DFT results

With r2SCAN, we obtain for TlCu3S2 in C2/m an optical dielectric constant of 11.48, a frequency of the lowest-lying optic mode at the zone centre of -18 cm^-1 and a frequency of the highest optical mode at the Γ point (LO–TO splitting included) of 328 cm^-1.
With r2SCAN, we obtain for monoclinic LiTe$_{2}$Cl$_{3}$ in C2/m an optical dielectric constant of 6.35.